{"formula": "amorphous InGaZnO4 cooled from the melt at 270 K/ps", "case": "O atom (bonded to 2 In, 1 Ga and 1 Zn; 3.41 Å from the defect) at an O vacancy holding one H (charge +1; as H on metal; the missing O was bonded to 2 In and 2 Zn; nearest metals Zn at 1.8 Å, Zn at 1.8 Å, In at 2.6 Å, In at 2.7 Å and Ga at 2.8 Å)", "xc": "LAK on r2SCAN geometries", "remark": "such values missed their lab check; a learned potential made the glass", "oxygen-17 quadrupolar coupling C_Q [MHz]": -1.86}